Computed values

La4Ga3Ge [Pmm2] / r²SCAN (remark: the magnetic order is undecided) / magnetic moment per atom 0.18 Bohr magnetons per atom
AsSe2 [C2, #5] / r²SCAN+D4 / magnetic moment per atom 0.00 Bohr magnetons per atom
In2Sr3Ge [Cmcm, #63] / r²SCAN / magnetic moment per atom 0.00 Bohr magnetons per atom
Ruddlesden-Popper Ba2ZrO4 [I4/mmm] / r²SCAN / magnetic moment per atom 0.00 Bohr magnetons per atom
W4Ti [C2/m, #12] / r²SCAN (remark: the magnetic order is undecided) / magnetic moment per atom 0.00 Bohr magnetons per atom
Ba4Te2I3 [Immm, #71] / r²SCAN / magnetic moment per atom 0.00 Bohr magnetons per atom
Ca4As2S [I-42d, #122] / r²SCAN+rVV10 / magnetic moment per atom 0.00 Bohr magnetons per atom
La8Ge5I [I-4] / r²SCAN / magnetic moment per atom 0.00 Bohr magnetons per atom
PbBi2Nb2O9 [Cmc21] / r²SCAN / magnetic moment per atom 0.00 Bohr magnetons per atom
Th2Ge [I4/mcm, #140] / r²SCAN / magnetic moment per atom 0.00 Bohr magnetons per atom
La2O [Fd-3m, #227] / r²SCAN / magnetic moment per atom 0.40 Bohr magnetons per atom
Ga2SbAs [I-42d, #122] / r²SCAN+rVV10 / magnetic moment per atom 0.00 Bohr magnetons per atom
InAuCa [Pnma, #62] / r²SCAN / magnetic moment per atom 0.00 Bohr magnetons per atom
cubic double perovskite AlSr2SbO6 / r²SCAN / magnetic moment per atom 0.00 Bohr magnetons per atom
BaSi2-type BaGe2 / r²SCAN+rVV10 / magnetic moment per atom 0.00 Bohr magnetons per atom
PrOs2Si2 [I4/mmm] / r²SCAN (remark: 4f moments left out) / magnetic moment per atom 0.00 Bohr magnetons per atom